First-principles data

Task: estimate the HSE06+D3 result for Pb2Sb2Te4S (P-3m1).
Answer: magnetic moment per atom 0.0 μB per atom